DFT results

optPBE-vdW gives tetragonal Hf2Si2W [P4/mbm, no. 127] a calculated E_gap of 0.0 eV.
r2SCAN gives a Ga(Hg) center (site 3 of 3) in trigonal Hg3S6Se2Zn5 [P3m1, no. 156] (substitution level 1/9) a ΔE_sub of -0.4 eV.